crystal  system  functional  remark  energetically favored charge state with the Fermi level at the top of the valence band of amorphous InGa3Zn2O8 [e]
O vacancy with added NH near the interface of amorphous HfO2 on amorphous InGa3Zn2O8  0.7 Å into the amorphous InGa3Zn2O8 from interface 1  HSE06 hybrid DFT  one site in one model; shallow levels aren't counted; the passivant doesn't stay bonded at the defect; the defect moves or rebonds away from this site; includes a wider rearrangement of the stack; a more oxidized form may be more stable  6